SnSi$_{11}$ (#157), point defect v$_{\mathrm{Si}}^{0}$ (site 2 of 5), supercell size: 36 atoms by DFT-LDA -> calculated gap between filled and empty levels 0.000 eV
Ga5AlP2As4 (P3m1), neutral P vacancy (site 1 of 2), 36-atom cell by HSE06 hybrid DFT -> calculated gap between filled and empty levels 0.000 eV, largest spin moment on one atom 0.123 μB
Li$_{2}$MnTeO$_{6}$ (#5), point defect Li$_{\mathrm{i}}^{0}$, supercell size: 30 atoms by RS-DDH -> calculated gap between filled and empty levels 1.664 eV, net spin moment of the cell 8 μB, largest spin moment on one atom 2.909 μB
Rb$_{2}$ThSnS$_{4}$ (#10), point defect v$_{\mathrm{S}}^{0}$ (next to 2 Sn and 1 Th), supercell size: 32 atoms by HISS -> calculated gap between filled and empty levels 1.040 eV
hexagonal yttrium indium oxide (#185), point defect Ni$_{\mathrm{In}}$, 1 out of 6 by HSE06 hybrid DFT -> calculated gap between filled and empty levels 2.336 eV, net spin moment of the cell 3 μB, largest spin moment on one atom 2.063 μB
Ba$_{2}$FeNbO$_{6}$ (barium iron niobate) (#225) by DFT (PBEsol) (remark: not the ground state) -> calculated gap between filled and empty levels 0.000 eV
CuB4O7 (Cmcm), Al substituting for B (site 2 of 2), 1 in 16 by DD-RSH-CAM -> calculated gap between filled and empty levels 8.894 eV, net spin moment of the cell 4 μB, largest spin moment on one atom 0.903 μB
Sn$_{2}$SSe (#160), point defect v$_{\mathrm{Sn}}^{0}$ (next to 3 Se), supercell size: 28 atoms by HISS -> calculated gap between filled and empty levels 0.000 eV